First-principles data

Ca₃AgRuO₆ [C2, No. 5] by r²SCAN => E_f -2.12 eV atom⁻¹
BaGdSb [I4/mmm, No. 139] by r²SCAN => E_f -1.05 eV atom⁻¹
K₃AgS₂ [Ibam, No. 72] by r²SCAN+rVV10 => E_f -1.01 eV atom⁻¹
BaS₂O₇ [Cc, No. 9] by HSE => E_f -1.84 eV atom⁻¹
LaYN2 [R-3m] by r²SCAN => E_f -1.70 eV atom⁻¹
Cs₃Mn₅O₁₂ [Pm, No. 6] by r²SCAN+U => E_f -1.82 eV atom⁻¹
GaWCl8 [Cmcm] by r²SCAN+U+rVV10 => E_f -1.09 eV atom⁻¹
NaNiRuF₆ [P312, No. 149] by r²SCAN+rVV10 => E_f -2.23 eV atom⁻¹